compound	case	method	remark	result
a-InGaZnO4	Ga atom (neighbours O at 1.86, 1.87, 1.89, 1.92 and 2.13 Å; nearest metal Ga at 2.88 Å; 2.5 Å from the defect) at interstitial H (charge +1; as a hydroxyl; nearest metals Ga at 2.5 Å, In at 2.6 Å, In at 2.7 Å, In at 2.9 Å and Ga at 2.9 Å)	LAK on r2SCAN geometries	such values missed their lab check; a learned potential made the glass; includes a lasting rearrangement of the glass	C_Q (e²qQ/h) of ⁷¹Ga 9.2 MHz; EFG asymmetry parameter η 0.30
a-In–Ga–Zn–O with cation ratio In:Ga:Zn = 1:3:2	Ga atom (with a share of the trapped electrons; neighbours O at 1.85, 1.87 and 1.90 Å; nearest metal In at 2.57 Å; 3.33 Å from the defect) at interstitial H (charge -1; as a hydroxyl; nearest metals Ga at 2.4 Å, Ga at 2.5 Å, Zn at 2.6 Å, Zn at 2.7 Å and In at 2.8 Å)	HSE06 on r2SCAN geometries	such values missed their lab check; a learned potential made the glass; metals trap two of the electrons, and in HSE06 such forms are almost never as stable as charge +1	C_Q (e²qQ/h) of ⁷¹Ga -16.5 MHz; EFG asymmetry parameter η 0.27
amorphous indium gallium oxide with an atomic In:Ga ratio of 1:1	Ga atom (bonded to 4 O and 1 H; to 4 O without the defect; 2.05 Å from the defect) at interstitial H (charge -1; as H on metal; nearest metals In at 1.8 Å, Ga at 2.1 Å, In at 2.3 Å, Ga at 3.3 Å and In at 3.4 Å)	HSE06 on r2SCAN geometries	such values missed their lab check; a learned potential made the glass; usually not the lowest form at this charge	C_Q (e²qQ/h) of ⁷¹Ga -22.3 MHz
amorphous gallium zinc oxide with an atomic Ga:Zn ratio of 5:1	Ga atom (bonded to 5 O; to 4 O without the defect; 2.51 Å from the defect) at interstitial H (charge -1; as a hydroxyl; nearest metals Ga at 2.3 Å, Zn at 2.4 Å, Ga at 2.5 Å, Ga at 2.6 Å and Ga at 2.7 Å)	LAK on r2SCAN geometries	such values missed their lab check; a learned potential made the glass; metals trap two of the electrons, and in HSE06 such forms are almost never as stable as charge +1; includes a lasting rearrangement of the glass	C_Q (e²qQ/h) of ⁷¹Ga 15.6 MHz